According to ωB97M(2)//PBE0-D3(BJ), the gas-phase reaction Hf(MeCp)(OtBu)3 → Hf(MeCp)(OH)(OtBu)2 + Me2C=CH2 (remark: not checked against measurements) has a ΔH‡ (298 K), one step of 251.4 kJ/mol. At the r2SCAN-D4//ωB97X-D3(BJ) level, the gas-phase ligand exchange Co(CH2CHCH2)(CO)3 + AlH3 → CoH(CO)3 + AlH2(CH2CHCH2) (remark: not checked against measurements) shows an activation enthalpy ΔH‡ at 298 K for the singlet pathway from isolated reactants of 64.5 kJ/mol. According to PW6B95-D3(BJ)//ωB97X-D3(BJ), the gas-phase reaction Ru(C2H5)Cp(CO)2 + SiH(OSiH3)3 → Ru(Si(OSiH3)3)Cp(CO)2 + C2H6 (second reactant: a molecular model of a hydride; surface modeled: silica) (remark: not checked against measurements; part of the path wasn't followed, so the barrier may be higher; a far lower saddle may exist) has an activation enthalpy ΔH‡ at 298 K for the singlet pathway from isolated reactants of 115.8 kJ/mol. At the optB88-vdW//PBE0-D3(BJ) level, the gas-phase reaction Al(CH2CHCH2)Cl2 → AlHCl2 + CH2CCH2 (remark: the same calculation in ωB97M-V missed its lab check on main-group barriers; a bond opens before this saddle, over an unknown barrier) shows an enthalpy of activation at 298 K for a single step of 166.5 kJ/mol. At the ωB97M(2)//PBE0-D3(BJ) level, the gas-phase reaction In(iPr-amd)3 + H2O → In(OH)(iPr-amd)2 + HiPr-amd (iPr-amd: N,N'-diisopropylacetamidinato) (remark: not checked against measurements; the saddle lies below the separated products; the barrier from the reactants' complex may be much higher) shows a single-step enthalpy barrier at 298 K from separated reactants of 6.7 kJ/mol. According to PW6B95-D3(BJ)//ωB97X-D3(BJ), the gas-phase ligand exchange Ru(CH3)Cp(CO)2 + BH3 → RuHCp(CO)2 + BH2CH3 (remark: not checked against measurements) has an activation enthalpy ΔH‡ at 298 K for the singlet pathway from isolated reactants of 68.0 kJ/mol. According to PBE0-D3(BJ), the gas-phase reaction Zn(OiPr)2 + HF → ZnF(OiPr) + iPrOH (remark: not checked against measurements; the saddle lies below the separated products; the reactants first form a complex; the barrier from the reactants' complex may be much higher) has a single-step enthalpy barrier at 298 K from separated reactants of -53.3 kJ/mol and a ΔS_act at 298 K, 1 bar (one step, reactants at infinite separation) of -145 J/(mol K). According to ωB97M-V//ωB97X-D3(BJ), the gas-phase reaction of IrF6 with (CH3)3CNH2 to form Ir((CH3)3CNH)F5 by proton transfer and HF elimination (remark: this method missed its lab check on activation energies; strong spin-orbit coupling is left out) has a quartet-path enthalpy barrier at 298 K measured from the separated reactants of 30.2 kJ/mol. At the r2SCAN-D4//ωB97X-D3(BJ) level, the gas-phase reaction Al(CH3CH(CH3)O)(CH3)2 + cyclo[CH2SiH2CH2SiH2] → Al(CH2SiH2CH2SiH2CH3)(CH3CH(CH3)O)(CH3) (second reactant: a molecular model of a carbosilane ring of two Si; surface modeled: a low-k organosilicate) (remark: not checked against measurements; another of the model's groups binds in the highest saddle, which may lie too low) shows an activation enthalpy ΔH‡ at 298 K for the singlet pathway from isolated reactants of 79.8 kJ/mol. According to ωB97M-V//PBE0-D3(BJ), the gas-phase reaction Hf(NMe2)3(NiPr2) → Hf(NHiPr)(NMe2)3 + propene (remark: not checked against measurements) has a ΔH‡ (298 K), one step of 281.1 kJ/mol, a G_TS − G_reactants at 298 K and 1 bar, single step of 284 kJ/mol, a G_TS − G_reactants at 500 K and 1 bar, single step of 285 kJ/mol and a G_TS − G_reactants at 700 K and 1 bar, single step of 287 kJ/mol. According to ωB97M-V//ωB97X-D3(BJ), the gas-phase reaction between RuF5 and atomic H yielding RuF4 and HF by abstraction (remark: this method missed its lab check on activation energies) has an activation enthalpy at 298 K (from separated reactants, quintet path) of -28.9 kJ/mol. According to ωB97M(2)//PBE0-D3(BJ), the gas-phase reaction ZnMe2 + NH3 → ZnMe(NH2) + CH4 (remark: not checked against measurements; the barrier from the reactants' complex may be much higher) has a single-step enthalpy barrier at 298 K from separated reactants of 117.1 kJ/mol. At the CCSD(T)//PBE0-D3(BJ) level, the gas-phase reaction InH2(NiPr2) → InH3 + iPrN=CMe2 (remark: not checked against measurements) shows a ΔH‡ (298 K), one step of 122.3 kJ/mol. At the PBE0-D3(BJ)//ωB97X-D3(BJ) level, the gas-phase reaction between MoO2F2 and N2H4 yielding the addition product MoO(NH2NH)(OH)F2 (remark: not checked against measurements) shows an activation enthalpy ΔH‡ at 298 K for the singlet pathway from isolated reactants of 44.9 kJ/mol. At the ωB97M-V//PBE0-D3(BJ) level, the gas-phase reaction ZnH2 → Zn + H2 (remark: not checked against measurements; spin-contaminated) shows a ΔH‡ (298 K), one step of 335.6 kJ/mol, a G_TS − G_reactants at 298 K and 1 bar, single step of 329 kJ/mol, a G_TS − G_reactants at 500 K and 1 bar, single step of 325 kJ/mol and a G_TS − G_reactants at 700 K and 1 bar, single step of 321 kJ/mol. At the ωB97M-V level, the gas-phase reaction B(iBu)3 → BH(iBu)2 + Me2C=CH2 (remark: this method missed its lab check; the saddle lies below the separated products) shows a ΔH‡ (298 K), one step of 115.4 kJ/mol, a G_TS − G_reactants at 298 K and 1 bar, single step of 118 kJ/mol, a G_TS − G_reactants at 500 K and 1 bar, single step of 119 kJ/mol, a G_TS − G_reactants at 700 K and 1 bar, single step of 120 kJ/mol and an entropy of activation at 298 K and 1 bar (one step) of -9 J/(mol K). According to CCSD(T)//PBE0-D3(BJ), the gas-phase reaction Pt(MeCp)(CH3)3 → Pt(MeCp)(CH3) + C2H6 (remark: the same calculation in ωB97M-V missed its lab check on main-group barriers) has an enthalpy of activation at 298 K for a single step of 198.5 kJ/mol. At the ωB97M-V//ωB97X-D3(BJ) (ωB97X-V for some structures) level, the gas-phase reaction MoOF4 + Si(OH)(CH3)(OSiH3)2 → MoO(OSi(CH3)(OSiH3)2)F3 + HF (second reactant: a molecular model of a silanol beside a methyl; surface modeled: a low-k organosilicate) (remark: not checked against measurements) shows an activation enthalpy ΔH‡ at 298 K for the singlet pathway from isolated reactants of -0.4 kJ/mol. According to r2SCAN+rVV10//PBE0-D3(BJ), the gas-phase reaction CoCp2 → Co + [CH]1[CH][CH][CH]([CH]2[CH][CH][CH][CH]2)[CH]1 (remark: the same calculation in ωB97M-V missed its lab check on main-group barriers; the saddle lies below the separated products; a ground state's spin is unsure; a bond opens before this saddle, over an unknown barrier; the products need a change of spin) has an enthalpy of activation at 298 K for a single step of 268.4 kJ/mol. According to ωB97M-V//ωB97X-D3(BJ), the gas-phase abstraction AlH(CH3)2 + NH2 → Al(CH3)2 + NH3 (remark: this method missed its lab check on activation energies; the saddle lies below the separated products) has a 298 K activation enthalpy for the doublet channel measured from the separated-reactant asymptote of -95.6 kJ/mol. At the ωB97M-V//PBE0-D3(BJ) level, the gas-phase reaction WOCl4 + NH3 → WOCl3(NH2) + HCl (remark: not checked against measurements; the barrier from the reactants' complex may be much higher) shows a single-step enthalpy barrier at 298 K from separated reactants of 61.2 kJ/mol, a single-step Gibbs energy of the transition state relative to separated reactants at 298 K and 1 bar of 104 kJ/mol, a single-step Gibbs energy of the transition state relative to separated reactants at 500 K and 1 bar of 133 kJ/mol and a single-step Gibbs energy of the transition state relative to separated reactants at 700 K and 1 bar of 162 kJ/mol. According to ωB97M(2)//PBE0-D3(BJ), the gas-phase reaction GeH3(OiPr) → GeH4 + Me2CO (remark: not checked against measurements) has a ΔH‡ (298 K), one step of 261.5 kJ/mol. At the rev-vdW-DF2//PBE0-D3(BJ) level, the gas-phase reaction Cu(dmap)2 → CuH(dmap) + CH3N(CH3)CH2C(CH3)O (dmap: 1-dimethylamino-2-propoxide) (remark: the same calculation in ωB97M-V missed its lab check on main-group barriers; the saddle lies below the separated products) shows an enthalpy of activation at 298 K for a single step of 122.4 kJ/mol. According to r2SCAN-D4//PBE0-D3(BJ), the gas-phase reaction Sn(NEtMe)4 + H2S → Sn(NEtMe)3(SH) + HNEtMe (remark: not checked against measurements; the reactants first form a complex; the barrier from the reactants' complex may be much higher) has a single-step enthalpy barrier at 298 K from separated reactants of -20.9 kJ/mol.